RhIn5 in I4/mcm, neutral Rh interstitial, 24-atom cell / r²SCAN / maximum atomic displacement in the host lattice: 0.148 angstrom
Nb11Mo in C2/m, neutral Nb vacancy (site 4 of 5), 36-atom cell / r²SCAN / maximum atomic displacement in the host lattice: 0.234 angstrom
Pt₂Sn₂HfS₁₀ in P3m1, No. 156, neutral Cu interstitial defect (Cuᵢ), supercell size: 45 atoms / r²SCAN+rVV10 / maximum atomic displacement in the host lattice: 0.189 angstrom
Pt₂Nb₃Ti₄ in P3̄m1, No. 164, neutral H interstitial defect (Hᵢ), supercell size: 36 atoms / r²SCAN / maximum atomic displacement in the host lattice: 0.078 angstrom
VGe₂ in I4/mmm, No. 139, neutral B interstitial defect (Bᵢ), supercell size: 27 atoms / r²SCAN / maximum atomic displacement in the host lattice: 0.251 angstrom
Zn₅MgS₅Se in R3m, No. 160, neutral native Zn interstitial (Znᵢ), supercell size: 36 atoms / HSE / maximum atomic displacement in the host lattice: 0.165 angstrom
IrLa₂ in P3̄m1, No. 164, neutral native La interstitial (Laᵢ), supercell size: 27 atoms / r²SCAN / maximum atomic displacement in the host lattice: 3.219 angstrom
AuRu₂Sc₃ in P4/mmm, No. 123, neutral C interstitial defect (Cᵢ), supercell size: 24 atoms / r²SCAN / maximum atomic displacement in the host lattice: 0.191 angstrom
Sn₃HfO₈ in Immm, No. 71, neutral H interstitial defect (Hᵢ), supercell size: 24 atoms / r²SCAN / maximum atomic displacement in the host lattice: 0.346 angstrom
RuCoSrGe₂ in I4̄m2, No. 119, neutral native Ru interstitial (Ruᵢ), supercell size: 25 atoms / r²SCAN / maximum atomic displacement in the host lattice: 2.539 angstrom
Al₃AgLa₃Ge₂ in P31m, No. 157, neutral native Ge interstitial (Geᵢ), supercell size: 27 atoms / r²SCAN / maximum atomic displacement in the host lattice: 1.588 angstrom
HfWMo2Si8 in Cmmm, neutral C interstitial, 24-atom cell / r²SCAN / maximum atomic displacement in the host lattice: 0.188 angstrom
ordered Mg₀.₅Zn₀.₅Ni₂ in F4̄3m, No. 216, neutral B interstitial defect (Bᵢ), supercell size: 24 atoms / r²SCAN / maximum atomic displacement in the host lattice: 1.429 angstrom
ordered Zr₀.₂Ti₀.₈S₂ in P3̄m1, No. 164, neutral native Zr interstitial (Zrᵢ), supercell size: 45 atoms / r²SCAN+D3(BJ) (remark: doubtful: the cell, or its vacuum, may be too small for this result) / maximum atomic displacement in the host lattice: 1.012 angstrom
CdKSbCl₆ in P312, No. 149, neutral H interstitial defect (Hᵢ), supercell size: 27 atoms / HSE / maximum atomic displacement in the host lattice: 1.024 angstrom
In₄PtSr in P2₁/m, No. 11, neutral O interstitial defect (Oᵢ), supercell size: 24 atoms / GGA-PBEsol / maximum atomic displacement in the host lattice: 0.354 angstrom